First-principles data

Q: What does rev-vdW-DF2//r2SCAN+rVV10 give for the etch step (*O)2SiF2 + HF(g) + H2O(g) → (*O)SiF3 + *OH + H2O(g) (HF breaking the Si-O back bond, with H2O as the proton's relay; once the site has reacted with 1 HF) on amorphous SiO₂ with an OH coverage of 4.1 nm⁻² (initial Si site coordination: 2 F at 1.57/1.58 Å + 2 O at 1.59/1.61 Å, A_cell = 1.45 nm²) (remark: r2SCAN+rVV10 missed its lab check on barriers; one patch of a glass that a learned potential made; one site of one small amorphous model; the surface is metastable, as it has a lower form)?
A: The activation energy from the adsorbed state is 0.57 eV, the transition state energy with respect to the separated reactants is -0.79 eV, the reverse barrier height referenced to the adsorbed products is 0.28 eV and the effective barrier including desorption, defined as the largest rise from any state to a later state is 0.76 eV.

Task: estimate the rev-vdW-DF2//r2SCAN+rVV10 result for the etch step (*Si)2(*SiF)SiF → (*Si)2SiF2 + *Si (F moving from its neighbour; once the site has reacted with 1 F2) on bare Si(100) slab with p(2×2) buckled dimer rows (cell area 1.18 nm²) (remark: r2SCAN+rVV10 missed its lab check on barriers).
Answer: reaction barrier 1.76 eV and reverse barrier 0.35 eV